Crystal & Space group & System & Functional & Remark & Net spin on the atom (in its Voronoi cell) [electrons] \\
\hline
4H-SiC & P63mc & As on Si's site next to interstitial H, 4H polytype, charge +1, spin 1/2, on the quasi-cubic site of Si, about Cs symmetry, nucleus: C with 3 Si at 1.89 to 1.90 Å and 1 As at 1.92 Å, 1.92 Å from the atom with the most spin & r2SCAN on HSE06 geometries & this charge is never the stable one & 0.073 \\